Relaxed structures from a DFT study of GaEt3 adsorbed on bare Ni(111)

They can include metastable forms and reference structures, such as a clean host or a free molecule. Learned potentials proposed many of the starting structures, and made any amorphous part.

A slab (C6GaH15Ni64, net moment 49.2 μB), relaxed in r2SCAN+rVV10 with the first 32 atoms held:
86
Lattice="9.8011 0 0 -4.9006 8.488 0 0 0 27" pbc="T T F"
Ni 0 1.415 5
Ni 2.45 1.415 5
Ni 4.901 1.415 5
Ni 7.351 1.415 5
Ni -1.225 3.537 5
Ni 1.225 3.537 5
Ni 3.675 3.537 5
Ni 6.126 3.537 5
Ni -2.45 5.659 5
Ni 0 5.659 5
Ni 2.45 5.659 5
Ni 4.901 5.659 5
Ni -3.675 7.781 5
Ni -1.225 7.781 5
Ni 1.225 7.781 5
Ni 3.675 7.781 5
Ni 1.225 0.707 7.001
Ni 3.675 0.707 7.001
Ni 6.126 0.707 7.001
Ni 8.576 0.707 7.001
Ni 0 2.829 7.001
Ni 2.45 2.829 7.001
Ni 4.901 2.829 7.001
Ni 7.351 2.829 7.001
Ni -1.225 4.951 7.001
Ni 1.225 4.951 7.001
Ni 3.675 4.951 7.001
Ni 6.126 4.951 7.001
Ni -2.45 7.073 7.001
Ni 0 7.073 7.001
Ni 2.45 7.073 7.001
Ni 4.901 7.073 7.001
Ni 1.243 2.11 8.989
Ni 3.693 2.123 9.003
Ni 6.134 2.114 8.969
Ni 8.581 2.111 8.987
Ni -2.445 4.237 8.972
Ni 0.01 4.235 8.989
Ni 2.478 4.231 9.007
Ni 4.906 4.246 9.039
Ni -3.666 6.356 8.991
Ni -1.22 6.361 8.993
Ni 1.238 6.361 8.984
Ni 3.694 6.358 8.994
Ni -4.893 8.474 8.991
Ni -2.45 8.472 9.019
Ni 0.015 8.482 8.97
Ni 2.477 8.475 9.016
Ni 6.169 3.518 10.949
Ni 2.425 5.65 10.95
Ni 0.01 1.439 10.959
Ni 2.466 1.398 10.978
Ni 4.935 1.375 10.951
Ni 7.372 1.399 10.975
Ni -1.205 3.527 10.974
Ni 1.222 3.525 10.96
Ni -2.398 5.628 10.951
Ni 0.016 5.649 10.978
Ni 4.913 5.639 11.029
Ni -3.647 7.794 11.026
Ni -1.196 7.769 10.973
Ni 1.242 7.763 10.966
Ni 3.714 7.76 11.041
Ni 3.681 3.518 11.127
C 4.846 7.105 12.624
H 5.023 6.006 12.824
H -3.933 7.542 12.834
Ga 5.135 2.686 12.95
H 2.721 4.181 12.979
H 2.082 1.822 13.577
H 8.183 2.523 13.623
C 3.381 3.562 13.611
H 8.696 0.19 13.711
H 2.947 7.133 13.697
C 3.934 7.597 13.758
C 2.557 2.485 14.31
H 3.826 4.272 14.321
H 6.291 1.051 14.487
C 6.228 2.144 14.513
C 7.622 2.764 14.534
H -2.219 3.855 14.591
H 4.367 7.353 14.736
H 1.757 2.919 14.919
H 3.169 1.856 14.963
H 5.666 2.413 15.414
H 8.211 2.408 15.386

A slab (C6GaH15Ni64, net moment 49.2 μB), relaxed in r2SCAN+rVV10 with the first 32 atoms held:
86
Lattice="9.8011 0 0 -4.9006 8.488 0 0 0 27" pbc="T T F"
Ni 0 1.415 5
Ni 2.45 1.415 5
Ni 4.901 1.415 5
Ni 7.351 1.415 5
Ni -1.225 3.537 5
Ni 1.225 3.537 5
Ni 3.675 3.537 5
Ni 6.126 3.537 5
Ni -2.45 5.659 5
Ni 0 5.659 5
Ni 2.45 5.659 5
Ni 4.901 5.659 5
Ni -3.675 7.781 5
Ni -1.225 7.781 5
Ni 1.225 7.781 5
Ni 3.675 7.781 5
Ni 1.225 0.707 7.001
Ni 3.675 0.707 7.001
Ni 6.126 0.707 7.001
Ni 8.576 0.707 7.001
Ni 0 2.829 7.001
Ni 2.45 2.829 7.001
Ni 4.901 2.829 7.001
Ni 7.351 2.829 7.001
Ni -1.225 4.951 7.001
Ni 1.225 4.951 7.001
Ni 3.675 4.951 7.001
Ni 6.126 4.951 7.001
Ni -2.45 7.073 7.001
Ni 0 7.073 7.001
Ni 2.45 7.073 7.001
Ni 4.901 7.073 7.001
Ni -1.22 2.112 8.987
Ni 1.243 2.11 8.989
Ni 3.693 2.123 9.004
Ni 6.134 2.115 8.969
Ni -2.445 4.238 8.971
Ni 0.01 4.236 8.989
Ni 2.478 4.232 9.007
Ni 4.906 4.247 9.039
Ni -3.666 6.357 8.991
Ni -1.22 6.362 8.992
Ni 1.238 6.362 8.985
Ni 3.694 6.359 8.994
Ni -4.893 8.474 8.991
Ni -2.45 8.473 9.019
Ni 0.015 8.484 8.971
Ni 2.477 8.476 9.016
Ni 6.17 3.521 10.945
Ni 2.426 5.652 10.95
Ni 0.011 1.44 10.959
Ni 2.466 1.399 10.978
Ni 4.936 1.379 10.955
Ni 7.372 1.401 10.975
Ni -1.204 3.528 10.974
Ni 1.223 3.526 10.959
Ni -2.398 5.63 10.951
Ni 4.913 5.64 11.031
Ni 0.016 5.651 10.978
Ni -3.646 7.794 11.025
Ni -1.195 7.771 10.973
Ni 1.242 7.765 10.967
Ni 3.715 7.762 11.041
Ni 3.68 3.52 11.128
C 4.849 7.117 12.624
H 5.013 6.017 12.831
H -3.923 7.543 12.83
Ga 5.144 2.709 12.949
H 2.696 4.153 12.974
H 2.112 1.78 13.575
H 8.202 2.599 13.607
C 3.37 3.55 13.607
H 8.729 0.225 13.707
H 2.952 7.183 13.701
C 3.947 7.629 13.758
C 2.571 2.456 14.308
H 3.798 4.272 14.315
H 6.335 1.132 14.522
C 6.256 2.223 14.518
C 7.641 2.863 14.512
H -2.214 3.955 14.532
H 4.377 7.381 14.736
H 1.76 2.873 14.914
H 3.196 1.844 14.964
H 5.696 2.511 15.414
H 8.238 2.545 15.373

A slab (C6GaH15Ni64, net moment 48.6 μB), relaxed in r2SCAN+rVV10 with the first 32 atoms held:
86
Lattice="9.8011 0 0 -4.9006 8.488 0 0 0 27" pbc="T T F"
Ni 0 1.415 5
Ni 2.45 1.415 5
Ni 4.901 1.415 5
Ni 7.351 1.415 5
Ni -1.225 3.537 5
Ni 1.225 3.537 5
Ni 3.675 3.537 5
Ni 6.126 3.537 5
Ni -2.45 5.659 5
Ni 0 5.659 5
Ni 2.45 5.659 5
Ni 4.901 5.659 5
Ni -3.675 7.781 5
Ni -1.225 7.781 5
Ni 1.225 7.781 5
Ni 3.675 7.781 5
Ni 1.225 0.707 7.001
Ni 3.675 0.707 7.001
Ni 6.126 0.707 7.001
Ni 8.576 0.707 7.001
Ni 0 2.829 7.001
Ni 2.45 2.829 7.001
Ni 4.901 2.829 7.001
Ni 7.351 2.829 7.001
Ni -1.225 4.951 7.001
Ni 1.225 4.951 7.001
Ni 3.675 4.951 7.001
Ni 6.126 4.951 7.001
Ni -2.45 7.073 7.001
Ni 0 7.073 7.001
Ni 2.45 7.073 7.001
Ni 4.901 7.073 7.001
Ni 2.462 0.004 9.01
Ni -1.209 2.113 8.992
Ni 1.257 2.124 9.025
Ni 3.674 2.104 9.005
Ni 6.128 2.114 8.969
Ni -2.436 4.236 8.972
Ni 0.022 4.231 9
Ni 2.455 4.223 8.982
Ni 4.903 4.231 8.966
Ni -3.662 6.369 9.018
Ni -1.202 6.356 9.035
Ni 1.232 6.357 9.001
Ni 3.689 6.351 8.991
Ni -4.88 8.481 8.986
Ni 0.007 8.485 8.991
Ni 2.461 8.483 8.977
Ni -0.016 1.405 10.934
Ni 6.155 3.533 10.935
Ni 2.5 5.661 10.944
Ni 4.934 1.409 10.984
Ni 7.362 1.389 10.977
Ni -1.232 3.507 10.982
Ni 3.666 3.523 10.95
Ni -2.45 5.63 10.954
Ni 4.913 5.64 10.991
Ni -3.658 7.77 11.048
Ni -1.183 7.751 11.005
Ni 1.256 7.78 10.963
Ni 3.678 7.764 10.966
Ni 2.467 1.358 11.117
Ni 1.211 3.552 11.074
Ni 0.021 5.631 11.055
C 2.018 0.294 12.782
Ga 4.943 2.938 12.811
C 0.556 4.397 12.779
H -3.734 8.036 12.844
H 0.284 5.492 12.862
H -1.459 3.606 13.192
H 1.55 4.381 13.248
H -1.171 7.439 13.16
H 1.57 1.18 13.255
C -0.446 3.616 13.63
C -1.751 8.239 13.654
H -0.145 2.574 13.752
H 3.864 0.534 13.916
H -0.55 4.061 14.628
H 6.323 4.98 14.594
H 4.618 5.4 14.564
H -2.141 7.8 14.581
C 4.993 3.258 14.75
C 5.347 4.722 15.016
H 5.727 2.58 15.194
H 4.016 3.002 15.17
H 5.382 4.938 16.088

A slab (C6GaH15Ni64, net moment 50.1 μB), relaxed in r2SCAN+rVV10 with the first 32 atoms held:
86
Lattice="9.8011 0 0 -4.9006 8.488 0 0 0 27" pbc="T T F"
Ni 0 1.415 5
Ni 2.45 1.415 5
Ni 4.901 1.415 5
Ni 7.351 1.415 5
Ni -1.225 3.537 5
Ni 1.225 3.537 5
Ni 3.675 3.537 5
Ni 6.126 3.537 5
Ni -2.45 5.659 5
Ni 0 5.659 5
Ni 2.45 5.659 5
Ni 4.901 5.659 5
Ni -3.675 7.781 5
Ni -1.225 7.781 5
Ni 1.225 7.781 5
Ni 3.675 7.781 5
Ni 1.225 0.707 7.001
Ni 3.675 0.707 7.001
Ni 6.126 0.707 7.001
Ni 8.576 0.707 7.001
Ni 0 2.829 7.001
Ni 2.45 2.829 7.001
Ni 4.901 2.829 7.001
Ni 7.351 2.829 7.001
Ni -1.225 4.951 7.001
Ni 1.225 4.951 7.001
Ni 3.675 4.951 7.001
Ni 6.126 4.951 7.001
Ni -2.45 7.073 7.001
Ni 0 7.073 7.001
Ni 2.45 7.073 7.001
Ni 4.901 7.073 7.001
Ni -1.213 2.117 8.988
Ni 1.237 2.114 8.99
Ni 3.686 2.115 8.985
Ni 6.139 2.115 8.985
Ni -2.44 4.238 8.992
Ni 0.012 4.237 8.985
Ni 2.46 4.234 8.991
Ni 4.915 4.237 8.995
Ni -3.656 6.355 9.001
Ni -1.211 6.357 8.992
Ni 1.239 6.359 8.988
Ni 3.684 6.356 8.997
Ni -4.888 8.485 8.997
Ni -2.439 8.481 8.994
Ni 0.013 8.48 8.985
Ni 2.462 8.478 8.995
Ni 0.013 1.398 10.994
Ni 2.476 1.403 10.98
Ni 4.919 1.403 10.964
Ni 7.369 1.4 10.965
Ni -1.198 3.529 10.966
Ni 1.237 3.527 10.974
Ni 3.697 3.523 10.968
Ni 6.14 3.517 10.981
Ni 0.025 5.639 10.967
Ni 2.478 5.643 10.993
Ni 4.92 5.648 10.982
Ni -2.428 5.653 11.008
Ni -3.657 7.769 10.982
Ni -1.206 7.775 10.966
Ni 1.242 7.775 10.981
Ni 3.697 7.767 10.98
H 6.596 3.209 13.133
H 0.752 7.563 13.104
H 2.462 2.008 13.167
Ga -0.023 4.277 13.219
H -2.337 5.614 13.237
H -0.048 1.622 13.346
H 2.297 5.554 13.374
C -1.891 4.805 13.845
C 0.451 2.423 13.915
C 1.34 5.619 13.916
C 1.921 2.097 14.126
C 6.898 3.696 14.079
C 0.914 7.068 14.081
H 5.978 4.059 14.548
H -0.035 7.162 14.615
H 1.661 7.669 14.608
H 2.067 1.148 14.652
H 2.44 2.878 14.687
H 7.303 2.895 14.703
H -1.646 5.297 14.798
H -0.07 2.442 14.883
H 1.546 5.178 14.903

A slab (C6GaH15Ni64, net moment 49.2 μB), relaxed in r2SCAN+rVV10 with the first 32 atoms held:
86
Lattice="9.8011 0 0 -4.9006 8.488 0 0 0 27" pbc="T T F"
Ni 0 1.415 5
Ni 2.45 1.415 5
Ni 4.901 1.415 5
Ni 7.351 1.415 5
Ni -1.225 3.537 5
Ni 1.225 3.537 5
Ni 3.675 3.537 5
Ni 6.126 3.537 5
Ni -2.45 5.659 5
Ni 0 5.659 5
Ni 2.45 5.659 5
Ni 4.901 5.659 5
Ni -3.675 7.781 5
Ni -1.225 7.781 5
Ni 1.225 7.781 5
Ni 3.675 7.781 5
Ni 1.225 0.707 7.001
Ni 3.675 0.707 7.001
Ni 6.126 0.707 7.001
Ni 8.576 0.707 7.001
Ni 0 2.829 7.001
Ni 2.45 2.829 7.001
Ni 4.901 2.829 7.001
Ni 7.351 2.829 7.001
Ni -1.225 4.951 7.001
Ni 1.225 4.951 7.001
Ni 3.675 4.951 7.001
Ni 6.126 4.951 7.001
Ni -2.45 7.073 7.001
Ni 0 7.073 7.001
Ni 2.45 7.073 7.001
Ni 4.901 7.073 7.001
Ni 0.012 0.002 9.001
Ni -1.212 2.132 9.004
Ni 1.238 2.121 9.002
Ni 3.688 2.122 8.992
Ni 6.142 2.121 8.982
Ni -2.426 4.229 9.01
Ni 0.005 4.231 9.002
Ni 2.451 4.231 9.02
Ni 4.918 4.239 8.987
Ni -3.662 6.349 8.979
Ni -1.218 6.355 8.978
Ni 1.24 6.352 8.991
Ni 3.697 6.35 8.982
Ni -2.442 8.479 8.987
Ni 0.015 8.479 8.988
Ni 2.47 8.483 8.988
Ni 0.027 5.695 10.948
Ni 0.016 1.371 10.99
Ni 2.491 1.389 10.967
Ni 4.92 1.397 10.966
Ni 7.359 1.388 10.958
Ni 3.692 3.524 10.982
Ni 6.154 3.51 10.97
Ni 4.927 5.646 10.988
Ni -2.424 5.656 10.96
Ni 2.488 5.662 10.972
Ni -3.653 7.768 10.97
Ni -1.2 7.78 10.967
Ni 1.252 7.776 10.977
Ni 3.694 7.757 10.971
Ni -1.173 3.542 11.107
Ni 1.238 3.535 11.052
C -0.059 3.433 12.78
H 1.064 3.606 12.835
Ga 6.305 4.835 13.007
H 0.045 1.266 13.166
H -0.437 4.334 13.284
H 3.486 3.567 13.538
C -0.351 2.192 13.622
H 5.688 2.352 13.554
H -1.855 6.72 13.647
H 8.377 2.046 13.759
C 5.575 3.301 14.085
C -2.737 6.303 14.143
H -3.49 7.101 14.133
C 4.111 3.545 14.441
H 0.119 2.263 14.611
H 6.197 3.251 14.986
H 3.961 4.5 14.953
H 3.714 2.756 15.087
H -1.676 5.048 15.576
C -2.42 5.85 15.564
H 6.494 5.472 16.076
H -2.018 6.671 16.167

A slab (C6GaH15Ni64, net moment 49.8 μB), relaxed in r2SCAN+rVV10 with the first 32 atoms held:
86
Lattice="9.8011 0 0 -4.9006 8.488 0 0 0 27" pbc="T T F"
Ni 0 1.415 5
Ni 2.45 1.415 5
Ni 4.901 1.415 5
Ni 7.351 1.415 5
Ni -1.225 3.537 5
Ni 1.225 3.537 5
Ni 3.675 3.537 5
Ni 6.126 3.537 5
Ni -2.45 5.659 5
Ni 0 5.659 5
Ni 2.45 5.659 5
Ni 4.901 5.659 5
Ni -3.675 7.781 5
Ni -1.225 7.781 5
Ni 1.225 7.781 5
Ni 3.675 7.781 5
Ni 1.225 0.707 7.001
Ni 3.675 0.707 7.001
Ni 6.126 0.707 7.001
Ni 8.576 0.707 7.001
Ni 0 2.829 7.001
Ni 2.45 2.829 7.001
Ni 4.901 2.829 7.001
Ni 7.351 2.829 7.001
Ni -1.225 4.951 7.001
Ni 1.225 4.951 7.001
Ni 3.675 4.951 7.001
Ni 6.126 4.951 7.001
Ni -2.45 7.073 7.001
Ni 0 7.073 7.001
Ni 2.45 7.073 7.001
Ni 4.901 7.073 7.001
Ni -1.212 2.115 8.985
Ni 1.237 2.119 8.985
Ni 3.687 2.114 8.989
Ni 6.136 2.111 8.987
Ni -2.434 4.236 8.977
Ni 4.908 4.236 8.979
Ni 0.018 4.253 9.014
Ni 2.458 4.252 9.013
Ni -3.661 6.359 8.981
Ni -1.198 6.355 9.005
Ni 3.672 6.354 9.008
Ni -4.894 8.475 8.984
Ni -2.431 8.476 8.985
Ni 0.015 8.476 8.976
Ni 2.461 8.473 8.973
Ni 1.236 6.346 9.057
Ni -1.22 3.494 10.948
Ni 4.946 5.644 10.947
Ni 1.249 7.797 10.944
Ni 0.021 1.397 10.973
Ni 2.465 1.398 10.971
Ni 4.922 1.404 10.98
Ni 7.371 1.402 10.967
Ni 1.243 3.49 10.961
Ni 3.709 3.5 10.954
Ni 6.145 3.517 10.963
Ni -2.456 5.645 10.95
Ni -3.655 7.77 10.966
Ni -1.216 7.788 10.956
Ni 3.705 7.788 10.962
Ni 2.495 5.644 11.148
Ni -0.003 5.642 11.153
H 3.439 4.805 12.723
H -1.238 5.076 12.663
Ga 1.229 6.604 13.078
H 5.003 1.211 13.305
C -0.488 5.436 13.413
C 2.925 5.47 13.462
H 4.328 7.142 13.519
H 0.459 3.5 13.738
H -1.058 6.197 13.958
H 3.927 0.086 14.124
H 2.478 4.731 14.136
C 4.891 0.597 14.212
C 3.983 6.321 14.159
H 7.01 0.172 14.314
C -0.132 4.238 14.29
H 4.865 5.73 14.424
C 1.159 8.123 14.364
H -1.032 3.728 14.649
H 4.817 1.296 15.052
H 3.591 6.77 15.073
H 0.448 4.536 15.168
H 1.123 7.638 15.349

A slab (C6GaH15Ni64, net moment 49.2 μB), relaxed in r2SCAN+rVV10 with the first 32 atoms held:
86
Lattice="9.8011 0 0 -4.9006 8.488 0 0 0 27" pbc="T T F"
Ni 0 1.415 5
Ni 2.45 1.415 5
Ni 4.901 1.415 5
Ni 7.351 1.415 5
Ni -1.225 3.537 5
Ni 1.225 3.537 5
Ni 3.675 3.537 5
Ni 6.126 3.537 5
Ni -2.45 5.659 5
Ni 0 5.659 5
Ni 2.45 5.659 5
Ni 4.901 5.659 5
Ni -3.675 7.781 5
Ni -1.225 7.781 5
Ni 1.225 7.781 5
Ni 3.675 7.781 5
Ni 1.225 0.707 7.001
Ni 3.675 0.707 7.001
Ni 6.126 0.707 7.001
Ni 8.576 0.707 7.001
Ni 0 2.829 7.001
Ni 2.45 2.829 7.001
Ni 4.901 2.829 7.001
Ni 7.351 2.829 7.001
Ni -1.225 4.951 7.001
Ni 1.225 4.951 7.001
Ni 3.675 4.951 7.001
Ni 6.126 4.951 7.001
Ni -2.45 7.073 7.001
Ni 0 7.073 7.001
Ni 2.45 7.073 7.001
Ni 4.901 7.073 7.001
Ni 1.242 2.124 8.976
Ni 3.701 2.108 9.022
Ni 6.134 2.11 9.002
Ni 8.581 2.111 9.01
Ni -2.434 4.234 8.99
Ni 0.021 4.242 8.979
Ni 2.461 4.243 8.978
Ni 4.906 4.233 8.994
Ni -3.667 6.359 8.99
Ni -1.205 6.355 8.977
Ni 1.238 6.376 9.006
Ni 3.677 6.356 8.986
Ni -4.895 8.482 8.988
Ni -2.433 8.484 8.992
Ni 0.02 8.479 9.002
Ni 2.45 8.474 9.004
Ni 0.035 1.403 10.964
Ni 2.454 1.404 10.975
Ni 7.402 1.415 11.004
Ni -1.204 3.537 10.983
Ni 1.26 3.519 10.964
Ni 3.692 3.526 10.985
Ni 6.142 3.552 10.963
Ni 4.92 5.648 10.98
Ni -2.442 5.65 10.966
Ni 0.019 5.656 10.956
Ni 2.465 5.653 10.972
Ni -1.25 7.749 10.951
Ni -3.662 7.771 10.977
Ni 3.715 7.762 10.956
Ni 4.909 1.394 11.054
Ni 1.223 7.792 11.096
C 5.73 0.375 12.762
H 4.952 1.199 12.846
Ga 1.267 4.904 13.006
H 7.536 1.622 13.062
H -1.113 3.79 13.264
H 0.323 8.035 13.275
H 4.219 6.415 13.421
C 6.954 0.82 13.558
H 4.483 4.706 13.73
H -1.583 6.211 13.727
H 2.741 8.477 13.727
C -0.452 4.364 13.93
C 4.04 5.615 14.151
C 2.559 5.437 14.437
H 6.668 1.24 14.531
C -1.207 5.551 14.518
H -0.129 3.668 14.715
H 2.131 6.355 14.86
H -2.073 5.232 15.108
H 4.609 5.87 15.052
H 2.404 4.66 15.195
H -0.571 6.154 15.173

A slab (C6GaH15Ni64, net moment 48.7 μB), relaxed in r2SCAN+rVV10 with the first 32 atoms held:
86
Lattice="9.8011 0 0 -4.9006 8.488 0 0 0 27" pbc="T T F"
Ni 0 1.415 5
Ni 2.45 1.415 5
Ni 4.901 1.415 5
Ni 7.351 1.415 5
Ni -1.225 3.537 5
Ni 1.225 3.537 5
Ni 3.675 3.537 5
Ni 6.126 3.537 5
Ni -2.45 5.659 5
Ni 0 5.659 5
Ni 2.45 5.659 5
Ni 4.901 5.659 5
Ni -3.675 7.781 5
Ni -1.225 7.781 5
Ni 1.225 7.781 5
Ni 3.675 7.781 5
Ni 1.225 0.707 7.001
Ni 3.675 0.707 7.001
Ni 6.126 0.707 7.001
Ni 8.576 0.707 7.001
Ni 0 2.829 7.001
Ni 2.45 2.829 7.001
Ni 4.901 2.829 7.001
Ni 7.351 2.829 7.001
Ni -1.225 4.951 7.001
Ni 1.225 4.951 7.001
Ni 3.675 4.951 7.001
Ni 6.126 4.951 7.001
Ni -2.45 7.073 7.001
Ni 0 7.073 7.001
Ni 2.45 7.073 7.001
Ni 4.901 7.073 7.001
Ni 7.377 0.004 9.048
Ni -1.22 2.112 8.995
Ni 1.238 2.117 8.973
Ni 3.69 2.116 8.965
Ni 6.133 2.111 8.995
Ni -2.442 4.229 8.998
Ni 0.011 4.222 9.037
Ni 2.468 4.235 8.973
Ni -3.67 6.359 8.99
Ni -1.212 6.362 8.99
Ni 1.247 6.365 8.986
Ni 3.69 6.36 8.994
Ni -4.888 8.478 8.989
Ni -2.452 8.47 9.008
Ni 0.009 8.486 8.974
Ni 4.931 4.236 9.052
Ni 0.049 1.42 10.948
Ni 2.44 1.387 10.944
Ni -2.394 5.671 10.943
Ni 4.901 1.374 10.967
Ni 7.374 1.444 11.049
Ni -1.169 3.526 11.032
Ni 1.258 3.53 10.987
Ni 3.675 3.539 10.966
Ni 2.435 5.64 10.95
Ni 4.936 5.63 11.032
Ni 0.027 5.665 10.984
Ni -3.683 7.751 11.045
Ni -1.205 7.762 10.979
Ni 1.237 7.774 10.973
Ni 3.683 7.802 11.03
Ni 6.124 3.512 11.06
C 7.429 2.762 12.647
C 4.963 7.086 12.628
Ga 3.608 2.069 12.816
H -1.5 3.456 12.838
H 4.806 5.985 12.833
H 3.929 7.5 12.827
H 6.549 3.435 12.864
H 1.07 0.197 13.717
H 6.641 1.023 13.714
H -2.947 7.163 13.714
H 8.399 1.158 13.751
C 7.47 1.731 13.784
C -3.946 7.6 13.769
H 5.424 7.347 14.746
C 3.472 2.185 14.774
H 7.417 2.227 14.761
H 1.318 2.534 14.804
H 2.272 4.006 14.775
H 3.435 1.166 15.171
H 4.39 2.645 15.151
C 2.238 2.992 15.179
H 2.147 3.07 16.266

A slab (C6GaH15Ni64, net moment 48.7 μB), relaxed in r2SCAN+rVV10 with the first 32 atoms held:
86
Lattice="9.8011 0 0 -4.9006 8.488 0 0 0 27" pbc="T T F"
Ni 0 1.415 5
Ni 2.45 1.415 5
Ni 4.901 1.415 5
Ni 7.351 1.415 5
Ni -1.225 3.537 5
Ni 1.225 3.537 5
Ni 3.675 3.537 5
Ni 6.126 3.537 5
Ni -2.45 5.659 5
Ni 0 5.659 5
Ni 2.45 5.659 5
Ni 4.901 5.659 5
Ni -3.675 7.781 5
Ni -1.225 7.781 5
Ni 1.225 7.781 5
Ni 3.675 7.781 5
Ni 1.225 0.707 7.001
Ni 3.675 0.707 7.001
Ni 6.126 0.707 7.001
Ni 8.576 0.707 7.001
Ni 0 2.829 7.001
Ni 2.45 2.829 7.001
Ni 4.901 2.829 7.001
Ni 7.351 2.829 7.001
Ni -1.225 4.951 7.001
Ni 1.225 4.951 7.001
Ni 3.675 4.951 7.001
Ni 6.126 4.951 7.001
Ni -2.45 7.073 7.001
Ni 0 7.073 7.001
Ni 2.45 7.073 7.001
Ni 4.901 7.073 7.001
Ni 7.361 0.002 9.001
Ni 1.24 2.106 9.021
Ni 3.687 2.115 8.994
Ni 6.147 2.102 8.996
Ni 8.573 2.104 8.994
Ni -2.439 4.239 8.966
Ni 0.009 4.232 8.986
Ni 2.467 4.236 8.97
Ni 4.913 4.232 8.968
Ni -1.214 6.369 9.004
Ni 1.239 6.366 8.995
Ni 3.695 6.369 9.028
Ni 6.128 6.357 9.006
Ni -4.886 8.472 9.014
Ni -2.437 8.482 8.993
Ni 0 8.483 8.988
Ni 6.175 3.532 10.947
Ni 1.196 7.742 10.946
Ni 0.016 1.44 10.961
Ni 4.938 1.412 10.957
Ni -1.203 3.544 10.958
Ni 1.243 3.542 10.971
Ni 3.676 3.544 10.96
Ni -2.428 5.613 10.955
Ni 0.017 5.638 10.971
Ni 2.451 5.634 10.973
Ni 4.907 5.631 10.994
Ni -3.644 7.741 11.023
Ni 2.473 1.405 11.053
Ni 7.37 1.365 11.113
Ni -1.246 7.785 11.051
Ni 3.674 7.766 11.052
C -2.386 8.357 12.659
C 8.001 0.444 12.787
Ga 4.971 2.938 12.811
H -3.424 7.942 12.838
H 3.554 7.891 12.841
H 2.379 0.962 12.892
H 0.05 1.564 13.21
H 7.027 0.283 13.268
C 8.868 1.352 13.66
H -1.433 6.69 13.692
H -0.495 8.18 13.731
H 8.387 2.32 13.812
C -1.508 7.776 13.777
H 9.06 0.9 14.642
C 4.807 2.851 14.769
H -1.926 8.014 14.764
H 2.735 2.171 14.85
H 2.906 3.918 14.861
H 5.244 1.906 15.107
C 3.354 2.99 15.224
H 5.428 3.654 15.176
H 3.275 2.986 16.315

A slab (C6GaH15Ni64, net moment 38.7 μB), relaxed in rev-vdW-DF2 with the first 32 atoms held:
86
Lattice="9.8913 0 0 -4.9457 8.5661 0 0 0 27.2484" pbc="T T F"
Ni 0 1.428 5.046
Ni 2.472 1.428 5.046
Ni 4.946 1.428 5.046
Ni 7.419 1.428 5.046
Ni -1.236 3.57 5.046
Ni 1.236 3.57 5.046
Ni 3.709 3.57 5.046
Ni 6.182 3.57 5.046
Ni -2.473 5.711 5.046
Ni 0 5.711 5.046
Ni 2.473 5.711 5.046
Ni 4.946 5.711 5.046
Ni -3.709 7.853 5.046
Ni -1.236 7.853 5.046
Ni 1.236 7.853 5.046
Ni 3.709 7.853 5.046
Ni 1.236 0.714 7.065
Ni 3.709 0.714 7.065
Ni 6.182 0.714 7.065
Ni 8.655 0.714 7.065
Ni 0 2.855 7.065
Ni 2.472 2.855 7.065
Ni 4.946 2.855 7.065
Ni 7.419 2.855 7.065
Ni -1.236 4.997 7.065
Ni 1.236 4.997 7.065
Ni 3.709 4.997 7.065
Ni 6.182 4.997 7.065
Ni -2.473 7.138 7.065
Ni 0 7.138 7.065
Ni 2.473 7.138 7.065
Ni 4.946 7.138 7.065
Ni -1.232 2.142 9.074
Ni 1.235 2.137 9.074
Ni 3.712 2.136 9.072
Ni 6.19 2.136 9.07
Ni -2.467 4.288 9.086
Ni 0.006 4.294 9.09
Ni 2.476 4.285 9.072
Ni 4.949 4.283 9.071
Ni -3.691 6.414 9.098
Ni -1.227 6.416 9.094
Ni 1.227 6.409 9.104
Ni 3.711 6.421 9.081
Ni -2.472 8.561 9.072
Ni 0.008 8.561 9.064
Ni 2.476 8.555 9.072
Ni 4.944 8.555 9.073
Ni -1.233 7.893 11.044
Ni 0.005 1.412 11.072
Ni 2.472 1.429 11.075
Ni 4.947 1.429 11.065
Ni 7.423 1.42 11.067
Ni -1.225 3.531 11.06
Ni 1.249 3.553 11.055
Ni 3.716 3.557 11.06
Ni 6.174 3.555 11.054
Ni 2.469 5.69 11.092
Ni 4.955 5.705 11.069
Ni -3.721 7.863 11.069
Ni 1.237 7.855 11.074
Ni 3.709 7.851 11.106
Ni -2.457 5.713 11.158
Ni -0.032 5.714 11.229
C -1.178 5.667 12.904
H -2.312 5.819 12.951
Ga 2.361 7.077 13.143
H -1.241 3.516 13.387
H -0.807 6.604 13.359
H 2.831 4.476 13.557
H 5.133 5.51 13.573
H 5.295 1.164 13.65
H 6.964 1.757 13.663
C -0.852 4.467 13.799
H 0.232 4.344 13.934
C 3.023 5.403 14.121
C 6.221 1.19 14.252
C 4.502 5.522 14.482
C 1.772 8.359 14.582
H -1.312 4.595 14.798
H 2.386 5.384 15.023
H 4.731 6.455 15.023
H 4.834 4.679 15.113
H 1.008 7.781 15.134
H 6.004 1.78 15.16
H 2.662 8.396 15.236
